First-principles data

formula & space group & case & functional & remark & result \\
\hline
Li$_{2}$PbF$_{6}$(11$\bar{2}$0) surface & P$\bar{3}$1m & film 7.6 angstroms in thickness & DFT-PBEsol & - & surface energy 0.77 J/m2 \\
Ti5RuFe4 & P4/mmm & (110) surface, 8.3 Å film & DFT-PBEsol & - & density of states within about 0.2 eV of the Fermi level 0.855 states/eV per atom \\
LaFe2Ga9 & P6/mmm & neutral Fe vacancy, 24-atom cell & DFT-r2SCAN & - & mean outward shift of the defect site's first shell of neighbours -0.052 Å; largest shift of a host atom 0.125 Å \\
La$_{3}$NbO$_{7}$ & Cmcm & iridium replacing niobium, 1-in-4 replacement & DFT-r2SCAN & - & net spin moment of the cell 2 μB; largest spin moment on one atom 0.998 μB \\
Ruddlesden-Popper Ba2ZrO4 & I4/mmm & - & BEEF-vdW & - & computed widest gap near the Fermi level 3.205 eV; computed gap between filled and empty levels 3.205 eV \\
Sc$_{2}$BiO$_{2}$ & I4/mmm & arsenic replacing bismuth, 1-in-5 replacement & DFT-HSE06 & - & density of states within about 0.4 eV of the Fermi level 0.111 states/eV per atom \\
Mg$_{2}$AsN$_{3}$ & Cmc2$_{1}$ & selenium replacing nitrogen (next to 1 As), 1-in-24 replacement & r2SCAN+rVV10 & - & net spin moment of the cell 1 μB; largest spin moment on one atom 0.282 μB \\
Ba2Au5Ga & I4mm & - & DFT-r2SCAN & - & lattice constant a 6.617 Å; lattice constant c 9.890 Å; density 10.19 g/cm³; mean distance to the nearest neighbour 2.775 Å; shortest distance between two atoms 2.549 Å \\
Rh$_{5}$Co$_{8}$Ni$_{3}$ & P3m1 & - & DFT-r2SCAN & doubtful: it includes the strain energy of another functional's geometry & formation energy 0.05 eV/atom \\
Pd3S2 & R32 & (10-11) surface, 13.1 Å film & DFT-r2SCAN & - & mean distance to the nearest neighbour 2.401 Å; distance between the film's outermost nuclei 10.95 Å; shortest distance between two atoms 2.361 Å \\
MgCdZn$_{2}$S$_{4}$ & I$\bar{4}$2m & chlorine replacing sulfur, 1-in-20 replacement & r2SCAN+D3(BJ) & - & substitution energy 1.56 eV \\
Nb5Cr4Fe & P4/mmm & - & DFT-HSE06 & - & net magnetic moment 0.35 μB/atom \\
Au$_{5}$Cu$_{6}$Zn(001) surface & Immm & film 11.8 angstroms in thickness & DFT-HSE06 & - & work function 4.62 eV \\
KBa$_{3}$Ru$_{2}$O$_{9}$ & P$\bar{3}$m1 & - & PBEsol+DMFT & not the ground state & largest lasting moment of a d shell in the paramagnet 1.697 μB; largest instantaneous moment of a d shell 2.253 μB \\
Fe2IrAl3 & P4/mmm & (101) surface, 11.0 Å film & DFT (LDA) & - & work function 4.00 eV \\
Mg$_{3}$RuPd$_{2}$Sn$_{3}$(10$\bar{1}$0) surface & P$\bar{6}$2m & film 6.6 angstroms in thickness & HISS & - & computed band gap 0.00 eV \\
Al5GaInP7 & No. 160 & neutral antisite aluminum on the phosphorus sublattice (site 5 of 7), 42-atom cell, from the pure elements & BEEF-vdW & doubtful: it includes the strain energy of another functional's geometry & formation energy 4.21 eV \\
BaRh2In9 & P6/mmm & Pd substituting for Rh, 1 in 4 & HISS & - & density of states within about 0.4 eV of the Fermi level 0.238 states/eV per atom \\
BaO$_{3}$(010) surface & Aea2 & film 14.3 angstroms in thickness & DFT-r2SCAN & - & electron affinity 1.66 eV \\
MgNi$_{5}$P$_{2}$(010) surface & Immm & film 12.7 angstroms in thickness & DFT-r2SCAN & - & mean distance to the nearest neighbour 2.228 Å; distance between the film's outermost nuclei 11.65 Å; shortest distance between two atoms 2.103 Å \\
CsCl-type CoSi & Pm$\bar{3}$m & gallium replacing silicon, 1-in-16 replacement & DFT-PBEsol & - & density of states within about 0.4 eV of the Fermi level 0.661 states/eV per atom; spin polarisation near the Fermi level -35.25 %; net spin moment of the cell 8.189 μB; largest spin moment on one atom 0.565 μB \\
Ag2Cu3Al8 & Cmmm & neutral Al vacancy (10-fold site), 26-atom cell & DFT-r2SCAN & - & density of states within about 0.4 eV of the Fermi level 0.255 states/eV per atom \\
Y$_{3}$Al$_{3}$In$_{2}$N$_{8}$ & P2/m & - & DFT-r2SCAN & - & volume 12.2 Å³/atom \\
Cu2ZnGeTe4 & I-42m & Be substituting for Cu, 1 in 8 & DFT-r2SCAN & - & lattice constant a 6.042 Å; lattice constant c 11.94 Å; mean distance from the doped site to its 4 nearest neighbours 2.489 Å; change in volume per atom 0.079 % \\
NiSiSe & - & thin film exposing the (100) face, ≈8 Å thick, Se → Te substitution at the outermost Se sites & DFT-PBEsol & - & mean distance to the nearest neighbour 2.252 Å; height between the outermost atoms 7.689 Å; distance from a replaced site to the nearest atom of the rest of the film 2.509 Å \\
In$_{5}$AlAs$_{6}$(10$\bar{1}$0) surface & P31m & film 6.4 angstroms in thickness & DFT-HSE06 & - & surface energy 0.53 J/m2 \\
WCoGe & P-62m & - & MACE-MPA-0 (machine-learned potential) & - & volume 13.3 Å³/atom \\
InAlO$_{3}$(100) surface & Pnma & film 5.2 angstroms in thickness & DFT-HSE06 & - & computed band gap 3.03 eV \\
InAl2As3 & P1 & C substituting for As (site 6 of 6), 1 in 12 & PET-OMAD-S+D3(BJ) (machine-learned potential) & - & substitution energy 2.29 eV \\
MgCuInTe3 & Cm & (010) surface, 8.9 Å film & PET-OMat-S (machine-learned potential) & - & surface energy 0.28 J/m2 \\
VSn$_{3}$S$_{3}$Se$_{5}$ & Pm & nanosheet, 1-layer slab & optPBE-vdW & doubtful: it includes the strain energy of another functional's geometry & formation energy -0.38 eV/atom \\
CaZnO2 & Pnma & (001) surface, 5.3 Å film & HISS & doubtful: it includes the strain energy of another functional's geometry & surface energy 0.89 J/m2 \\